Tm(OH)2Cl (space group P21/m), (100)-oriented surface, O-terminated, with H beneath; r2SCAN+rVV10; surface formation energy: 0.54 J m⁻²
Co2PdNb4Se12 (space group C2/m), (100) surface, ending in Se (out of NbSe) over half a plane of Se, Nb, Co, half a plane of Se, NbSe (out of NbSe2) and Se; r2SCAN+rVV10; surface formation energy: 0.37 J m⁻²
inverse Heusler Fe2CoSi, (110)-oriented surface, Fe2CoSi-terminated, with Fe2CoSi beneath; r2SCAN; surface formation energy: 2.31 J m⁻²
C6H6CuN5 (space group Pmmn), (011) surface, ending in 3 H (out of CuH5) over C, N (out of C2NH), C, C2H (out of C2NH), 2 N, N, half a plane of C, CuH2 (out of CuH5) and C; r2SCAN+rVV10; surface formation energy: 0.19 J m⁻²
PdAu4In2 (space group Cmmm), (010)-oriented surface, terminated by a half-occupied layer of PdIn2, with 4 Au beneath; r2SCAN; surface formation energy: 0.86 J m⁻²
ScTeSe4 (space group C2/m), (110)-oriented surface, terminated by a half-occupied layer of Te, with Se beneath; r2SCAN+rVV10; surface formation energy: 0.21 J m⁻²
Ga2GeTe (space group I-42d), (101)-oriented surface, terminated by a half-occupied layer of Ga, with Te beneath; r2SCAN+rVV10; surface formation energy: 0.82 J m⁻²
SrMg9Al2 (space group I41/amd), (100)-oriented surface, terminated by a half-occupied layer of SrMgAl, with 2 Mg beneath; r2SCAN; surface formation energy: 0.78 J m⁻²
Sc4MgRh5 (space group P4/mmm), (101)-oriented surface, ScRh-terminated, with ScRh and MgRh beneath; r2SCAN; surface formation energy: 2.23 J m⁻²
Ba2NiTeO6 (space group R-3m), (11-20)-oriented surface, terminated by 2 O, with Ba2NiTeO2 beneath; r2SCAN+U; surface formation energy: 0.97 J m⁻²
Y6MgIn5 (space group Cmmm), (010)-oriented surface, Y2In-terminated, with In beneath; r2SCAN; surface formation energy: 0.95 J m⁻²
CrB (space group Cmcm), (010)-oriented surface, Cr-terminated, with B beneath; r2SCAN; surface formation energy: 2.91 J m⁻²